SiSn [P3m1]
functional: GW (G₀W₀@PBE)
remark: doubtful: the step to a band edge, which was taken from another method's bands, may not hold here
calculated E_g (direct): 0.779 eV

InB3N3As [Pmm2]
functional: r2SCAN+D3(BJ)
calculated band-gap energy: 0.64 eV

AlInN2 [P-6m2]
functional: PBE+D3(BJ)
mean atomic volume: 17.4 Å3/atom

CdZnS2 [P3m1], ε_[0001] = -2.4%, uniaxial
functional: PBEsol
mean atomic volume: 21.7 Å3/atom